DFT results

We ran PBE+D3(BJ) on ordered HgSe0.125S0.125Te0.75 (Amm2, No. 38) and found that its ΔE_mix vs. I-42m Hg4STe3 and I-42m Hg4SeTe3 is 0.852 meV per atom.